Simulation summary

- Nb2PdO6 (C2/c): DFT-r2SCAN (remark: without LO-TO splitting) top zone-centre optical mode 894 cm-1
- Ba2SeS (R-3m): DFT-HSE06 high-frequency dielectric constant 4.50, refractive index 2.12, optical anisotropy Δn 0.002, sub-bandgap reflectance 0.129, electronic polarizability αe 17.7 Å³ per formula unit
- TiZrS4 (P2/m): r2SCAN+rVV10 calculated energy gap 0.51 eV
- Al4Au3AgY2 (P-4m2): DFT-r2SCAN intrinsic resistivity at 300 K 17.0 uOhm cm